Computed values

With r2SCAN, we obtain for Ba4CuAuAs2 in P4/mmm (1 + 1 superlattice) an energy of formation of -0.93 eV per atom.